Q: What does r2SCAN meta-GGA give for the 108 O atoms in amorphous In2O3 (defect-free quenched configuration #3) (remark: not checked against measurements; a learned potential made the glass)?
A: The mean initial-state O 1s binding-energy shift (of the 40 bonded to 3 In, relative to the mean of all) is -0.23 eV and the mean initial-state O 1s binding-energy shift (of the 67 bonded to 4 In, relative to the mean of all) is 0.13 eV.

Task: estimate the r2SCAN meta-GGA result for the 10 O atoms (those within 4 Å of the defect) at interstitial H (charge -1; as H on metal; nearest metals Ga at 1.5 Å, Ga at 2.7 Å, In at 2.8 Å, Ga at 3.0 Å and Ga at 3.0 Å) in a-In–Ga–Zn–O with cation ratio In:Ga:Zn = 1:2:1 (remark: not checked against measurements; a learned potential made the glass; usually not the lowest form at this charge; includes a lasting rearrangement of the glass; without the cell's charged background, about 0.2 eV higher per unit of positive charge).
Answer: mean initial-state O 1s binding-energy shift (relative to the same atoms without the defect) -0.01 eV

Task: estimate the r2SCAN meta-GGA result for the 15 O atoms (those within 4 Å of the defect) at an O vacancy holding one H (charge -1; as H on metal; the missing O was bonded to 3 Ga; nearest metals Ga at 1.8 Å, Ga at 2.0 Å, Ga at 2.3 Å, In at 2.8 Å and Ga at 2.9 Å) in a-In–Ga–Zn–O with cation ratio In:Ga:Zn = 1:4:1 (remark: not checked against measurements; a learned potential made the glass; metals trap two of the electrons, and in HSE06 such forms are almost never as stable as charge +1; includes a lasting rearrangement of the glass; without the cell's charged background, about 0.2 eV higher per unit of positive charge).
Answer: mean initial-state O 1s binding-energy shift (relative to the same atoms without the defect) 0.04 eV

Q: What does PBEsol on r2SCAN geometries give for the model's 9 O atoms bonded to three Ti and two Zr in the orthorhombic Hf0.5Zr0.5O2 in a stack of o-phase Hf0.5Zr0.5O2 MIM stack (TiN(111) electrodes, O excess of 5.6 atoms nm⁻²) (remark: atoms' shifts narrowly missed their lab check; one small model of the interface; the oxide has a head-to-head domain wall; the shift's zero is unsure by a few tenths of an eV)?
A: The mean initial-state O 1s binding-energy shift (relative to the mean line 3 to 5.5 Å from the metal in the orthorhombic Hf0.5Zr0.5O2) is 0.14 eV, the lowest initial-state O 1s binding-energy shift (relative to the mean line 3 to 5.5 Å from the metal in the orthorhombic Hf0.5Zr0.5O2) is -0.09 eV and the highest initial-state O 1s binding-energy shift (relative to the mean line 3 to 5.5 Å from the metal in the orthorhombic Hf0.5Zr0.5O2) is 0.28 eV.

Q: What does r2SCAN meta-GGA give for the 12 non-hydroxyl O atoms (those within 4 Å of the defect) at interstitial H (charge +1; as a hydroxyl; nearest metals Zn at 2.2 Å, Zn at 2.6 Å, In at 2.6 Å, In at 2.7 Å and In at 2.8 Å) in a-In–Ga–Zn–O with cation ratio In:Ga:Zn = 4:2:3 (remark: not checked against measurements; a learned potential made the glass; without the cell's charged background, about 0.2 eV higher per unit of positive charge)?
A: The mean initial-state O 1s binding-energy shift (relative to the same atoms without the defect) is 0.11 eV.

Task: estimate the r2SCAN meta-GGA result for the 12 O atoms (those within 4 Å of the defect) at an O vacancy holding one H (charge -1; as H on metal; the missing O was bonded to 3 In; nearest metals In at 2.1 Å, In at 2.2 Å, In at 2.3 Å, In at 2.6 Å and In at 3.6 Å) in amorphous In-Ga-Zn oxide (In:Ga:Zn = 10:1:1) (remark: not checked against measurements; a learned potential made the glass; it may ionize in a larger cell; metals trap two of the electrons, and in HSE06 such forms are almost never as stable as charge +1; without the cell's charged background, about 0.2 eV higher per unit of positive charge).
Answer: mean initial-state O 1s binding-energy shift (relative to the same atoms without the defect) 0.05 eV

Task: estimate the r2SCAN meta-GGA result for the 11 O atoms (those within 4 Å of the defect) at interstitial H (charge -1; as H on metal; nearest metals Zn at 1.6 Å, Zn at 1.7 Å, Zn at 2.7 Å, Zn at 2.7 Å and Zn at 2.8 Å) in amorphous In-Zn oxide (In:Zn = 1:5) (remark: not checked against measurements; a learned potential made the glass; usually not the lowest form at this charge; without the cell's charged background, about 0.2 eV higher per unit of positive charge).
Answer: mean initial-state O 1s binding-energy shift (relative to the same atoms without the defect) -0.13 eV

Q: What does r2SCAN meta-GGA give for the 108 O atoms in amorphous In-Ga oxide (In:Ga = 3:1) (defect-free, quenched sample 3) (remark: not checked against measurements; a learned potential made the glass)?
A: The mean initial-state O 1s binding-energy shift (of the 29 bonded to 2 In and 1 Ga, relative to the mean of all) is -0.08 eV, the mean initial-state O 1s binding-energy shift (of the 3 bonded to 2 In and 2 Ga, relative to the mean of all) is 0.52 eV, the mean initial-state O 1s binding-energy shift (of the 15 bonded to 3 In, relative to the mean of all) is -0.34 eV, the mean initial-state O 1s binding-energy shift (of the 24 bonded to 3 In and 1 Ga, relative to the mean of all) is 0.14 eV, the mean initial-state O 1s binding-energy shift (of the 29 bonded to 4 In, relative to the mean of all) is 0.08 eV and the mean initial-state O 1s binding-energy shift (of the 8 bonded to 1 In and 2 Ga, relative to the mean of all) is -0.01 eV.

Task: estimate the r2SCAN meta-GGA result for the 14 O atoms (those within 4 Å of the defect) at an O vacancy holding one H (charge -1; as H on metal; the missing O was bonded to 2 Ga and 1 Zn; nearest metals Ga at 1.3 Å, Ga at 2.0 Å, Zn at 2.1 Å, Ga at 3.1 Å and Ga at 3.3 Å) in Ga-Zn-O in the amorphous phase (Ga:Zn at. ratio 2:1) (remark: not checked against measurements; a learned potential made the glass; metals trap two of the electrons, and in HSE06 such forms are almost never as stable as charge +1; without the cell's charged background, about 0.2 eV higher per unit of positive charge).
Answer: mean initial-state O 1s binding-energy shift (relative to the same atoms without the defect) -0.08 eV

Q: What does r2SCAN meta-GGA give for the 11 O atoms (those within 4 Å of the defect) at an O vacancy holding one H (charge -1; as H on metal; the missing O was bonded to 1 Ga and 3 Zn; nearest metals Zn at 1.4 Å, Zn at 1.9 Å, Zn at 2.0 Å, Ga at 2.3 Å and Zn at 3.3 Å) in Ga-Zn-O in the amorphous phase (Ga:Zn at. ratio 1:5) (remark: not checked against measurements; a learned potential made the glass; it may ionize in a larger cell; metals trap two of the electrons, and in HSE06 such forms are almost never as stable as charge +1; without the cell's charged background, about 0.2 eV higher per unit of positive charge)?
A: The mean initial-state O 1s binding-energy shift (relative to the same atoms without the defect) is -0.14 eV.

Q: What does PBEsol on HSE06 geometries give for the model's 3 O atoms bonded to two Hf and one Ga in the amorphous HfO2 in a stack of amorphous HfO2 on an amorphous InGa3Zn2O8 substrate (remark: atoms' shifts narrowly missed their lab check; one small model of the interface; includes this model's interface dipole)?
A: The mean initial-state O 1s binding-energy shift (relative to the mean line inside the amorphous InGa3Zn2O8) is -0.32 eV, the lowest initial-state O 1s binding-energy shift (relative to the mean line inside the amorphous InGa3Zn2O8) is -0.50 eV and the highest initial-state O 1s binding-energy shift (relative to the mean line inside the amorphous InGa3Zn2O8) is -0.14 eV.

Q: What does r2SCAN meta-GGA give for the 12 non-hydroxyl O atoms (those within 4 Å of the defect) at interstitial H (charge -1; as a hydroxyl; nearest metals Ga at 2.4 Å, In at 2.5 Å, Ga at 2.6 Å, In at 2.6 Å and In at 2.7 Å) in In-Ga-O in the amorphous phase (In:Ga at. ratio 2:1) (remark: not checked against measurements; a learned potential made the glass; metals trap two of the electrons, and in HSE06 such forms are almost never as stable as charge +1; without the cell's charged background, about 0.2 eV higher per unit of positive charge)?
A: The mean initial-state O 1s binding-energy shift (relative to the same atoms without the defect) is 0.04 eV.

Task: estimate the r2SCAN meta-GGA result for the 14 non-hydroxyl O atoms (those within 4 Å of the defect) at interstitial H (charge +1; as a hydroxyl; nearest metals Ga at 2.5 Å, Ga at 2.5 Å, In at 2.6 Å, Ga at 2.7 Å and In at 3.1 Å) in amorphous In-Ga-Zn oxide (In:Ga:Zn = 2:2:1) (remark: not checked against measurements; a learned potential made the glass; without the cell's charged background, about 0.2 eV higher per unit of positive charge).
Answer: mean initial-state O 1s binding-energy shift (relative to the same atoms without the defect) 0.02 eV

Q: What does r2SCAN meta-GGA give for the 12 O atoms (those within 4 Å of the defect) at an O vacancy holding one H (charge +1; as H on metal; the missing O was bonded to 2 In and 1 Ga; nearest metals Ga at 1.8 Å, In at 2.0 Å, In at 2.4 Å, Zn at 3.2 Å and Zn at 3.3 Å) in amorphous InGaZnO4 (cooled at 3 K/ps) (remark: not checked against measurements; a learned potential made the glass; without the cell's charged background, about 0.2 eV higher per unit of positive charge)?
A: The mean initial-state O 1s binding-energy shift (relative to the same atoms without the defect) is 0.19 eV.

Q: What does r2SCAN meta-GGA give for the 96 O atoms in a-In–Ga–Zn–O with cation ratio In:Ga:Zn = 5:1:3 (defect-free quenched configuration #3) (remark: not checked against measurements; a learned potential made the glass)?
A: The mean initial-state O 1s binding-energy shift (of the 3 bonded to 3 In and 1 Ga, relative to the mean of all) is 0.21 eV, the mean initial-state O 1s binding-energy shift (of the 17 bonded to 3 In and 1 Zn, relative to the mean of all) is 0.01 eV, the mean initial-state O 1s binding-energy shift (of the 11 bonded to 4 In, relative to the mean of all) is 0.16 eV, the mean initial-state O 1s binding-energy shift (of the 5 bonded to 1 In, 1 Ga and 1 Zn, relative to the mean of all) is 0.04 eV, the mean initial-state O 1s binding-energy shift (of the 3 bonded to 1 In, 1 Ga and 2 Zn, relative to the mean of all) is 0.07 eV and the mean initial-state O 1s binding-energy shift (of the 6 bonded to 1 In and 3 Zn, relative to the mean of all) is 0.14 eV.

Q: What does PBEsol on HSE06 geometries give for the model's 16 O atoms bonded to two Al and one In in the amorphous Al2O3 in a stack of Al2O3 on the In-terminated (001) face of InP (remark: atoms' shifts narrowly missed their lab check; one small model of the interface)?
A: The mean initial-state O 1s binding-energy shift (relative to the mean line inside the amorphous Al2O3) is 0.27 eV, the lowest initial-state O 1s binding-energy shift (relative to the mean line inside the amorphous Al2O3) is -0.12 eV and the highest initial-state O 1s binding-energy shift (relative to the mean line inside the amorphous Al2O3) is 1.08 eV.